- Li2TaSbO6 in R3, at 9 GPa: GGA-PBEsol theoretical bandgap 3.37 eV
- BiSb₃Se₆ in R3m, no. 160, (0001) biaxial strain, ε = -4.5%: PET-OMat-S+D3(BJ) (machine-learned potential) elastic strain energy 24.32 meV/atom, average of the two in-plane principal stresses (tension taken as positive) -3.263 GPa
- CdZnSe₂ in P3m1, no. 156: GGA-PBE (remark: without LO-TO splitting) ω_max(Γ) 195 cm^-1
- Ni2GeSi in P21/m: r²SCAN N(EF) 0.253 states/eV per atom
- MoCoSi₂ in P4/mmm, no. 123: r²SCAN density of states within about 0.2 eV of the Fermi energy 0.706 states/eV per atom, average Fermi velocity 3.726 10⁵ m/s
- zinc-blende BeS in F4̄3m, no. 216, [001] axis strained uniaxially by -1%: GGA-PBE mean atomic volume 14.4 Å3/atom
- ZrWO₅ in I4mm, no. 107: SCAN effective mass of electrons 0.46 m₀
- ZrTi₄N₅ in I4/m, no. 87, (001) biaxial strain, ε = +2%: MACE-MPA-0 (machine-learned potential) mean atomic volume 10.5 Å3/atom
- MnFe₂Ga in I4/mmm, no. 139, (001) biaxial strain, ε = +0.75%: GGA-PBEsol density of states within about 0.4 eV of the Fermi energy 0.854 states/eV per atom, maximum site-projected spin moment 2.290 μB, elastic strain energy 1.277 meV/atom, average of the two in-plane principal stresses (tension taken as positive) 2.534 GPa
- MgRuAs₂ in R3m, no. 160, keeping the MgRuP₂ lattice: PW91 theoretical bandgap 0.00 eV
- SiGe in R3̄m, no. 166: LAK mean atomic volume 22.1 Å3/atom
- HfZrO₄ in P4̄m2, no. 115, (001) biaxial strain, ε = -1%: GGA-PBE elastic strain energy 3.951 meV/atom, average of the two in-plane principal stresses (tension taken as positive) -5.617 GPa